Simulation summary

AgBiMo₂O₈ (I4̄), holes by r2SCAN + SOC (remark: The holes are so heavy that they may hop rather than move in bands, which the calculation assumes) → Seebeck coefficient S at T = 300 K and doping concentration 1e+18 cm⁻³ 783 μV/K, Seebeck coefficient S at T = 300 K and doping concentration 1e+19 cm⁻³ 584 μV/K, Seebeck coefficient S at T = 300 K and doping concentration 1e+20 cm⁻³ 386 μV/K, Seebeck coefficient S at T = 300 K and doping concentration 1e+21 cm⁻³ 185 μV/K
Cd₂ZnS₃ (Imm2), holes by HSE06 + SOC → Seebeck coefficient S at T = 300 K and doping concentration 1e+18 cm⁻³ 526 μV/K, Seebeck coefficient S at T = 300 K and doping concentration 1e+19 cm⁻³ 334 μV/K, Seebeck coefficient S at T = 300 K and doping concentration 1e+20 cm⁻³ 176 μV/K, Seebeck coefficient S at T = 300 K and doping concentration 1e+21 cm⁻³ 68 μV/K
InSbS (Cm), electrons by HSE06 + SOC → Seebeck coefficient S at T = 300 K and doping concentration 1e+18 cm⁻³ -332 μV/K, Seebeck coefficient S at T = 300 K and doping concentration 1e+19 cm⁻³ -164 μV/K, Seebeck coefficient S at T = 300 K and doping concentration 1e+20 cm⁻³ -65 μV/K
PdPtS₂ (Pmmm), holes by r2SCAN + SOC (remark: The undoped crystal's own electrons and holes change the coefficient by 10 μV/K or more up to 10¹⁹ per cm³ at 300 K, up to 10²⁰ at 600 K and up to 10²⁰ at 900 K, and the second set's often at heavier doping and lower temperature too. Those values hang on the gap, and on giving electrons and holes the same relaxation time. r2SCAN usually makes a gap too narrow. HSE06 gives these bands a gap of 0.96 eV) → Seebeck coefficient S at T = 300 K and doping concentration 1e+18 cm⁻³ 204 μV/K, Seebeck coefficient S at T = 300 K and doping concentration 1e+19 cm⁻³ 324 μV/K, Seebeck coefficient S at T = 300 K and doping concentration 1e+20 cm⁻³ 190 μV/K, Seebeck coefficient S at T = 300 K and doping concentration 1e+21 cm⁻³ 95 μV/K
Rb₂Te₅ (C2/m), electrons by r2SCAN + SOC (remark: The undoped crystal's own electrons and holes change the coefficient by 10 μV/K or more up to 10¹⁸ per cm³ at 600 K and up to 10¹⁹ at 900 K, and the second set's often at heavier doping and lower temperature too. Those values hang on the gap, and on giving electrons and holes the same relaxation time. r2SCAN usually makes a gap too narrow. HSE06 gives these bands a gap of 0.76 eV) → Seebeck coefficient S at T = 300 K and doping concentration 1e+18 cm⁻³ -527 μV/K, Seebeck coefficient S at T = 300 K and doping concentration 1e+19 cm⁻³ -334 μV/K, Seebeck coefficient S at T = 300 K and doping concentration 1e+20 cm⁻³ -168 μV/K, Seebeck coefficient S at T = 300 K and doping concentration 1e+21 cm⁻³ -43 μV/K
BaYCuTeSe₂ (Cmcm), holes by r2SCAN + SOC (remark: The undoped crystal's own electrons and holes change the coefficient by 10 μV/K or more up to 10¹⁸ per cm³ at 900 K, and the second set's often at heavier doping and lower temperature too. Those values hang on the gap, and on giving electrons and holes the same relaxation time. r2SCAN usually makes a gap too narrow. HSE06 gives these bands a gap of 1.32 eV) → Seebeck coefficient S at T = 300 K and doping concentration 1e+18 cm⁻³ 439 μV/K, Seebeck coefficient S at T = 300 K and doping concentration 1e+19 cm⁻³ 248 μV/K, Seebeck coefficient S at T = 300 K and doping concentration 1e+20 cm⁻³ 100 μV/K, Seebeck coefficient S at T = 300 K and doping concentration 1e+21 cm⁻³ 31 μV/K
Ag₂Al₂Se₃S (C2), holes by r2SCAN + SOC → Seebeck coefficient S at T = 300 K and doping concentration 1e+18 cm⁻³ 635 μV/K, Seebeck coefficient S at T = 300 K and doping concentration 1e+19 cm⁻³ 439 μV/K, Seebeck coefficient S at T = 300 K and doping concentration 1e+20 cm⁻³ 262 μV/K, Seebeck coefficient S at T = 300 K and doping concentration 1e+21 cm⁻³ 122 μV/K
Mg₂ZnTe₃ (Cc), electrons by HSE06 + SOC → Seebeck coefficient S at T = 300 K and doping concentration 1e+18 cm⁻³ -267 μV/K, Seebeck coefficient S at T = 300 K and doping concentration 1e+19 cm⁻³ -102 μV/K, Seebeck coefficient S at T = 300 K and doping concentration 1e+20 cm⁻³ -38 μV/K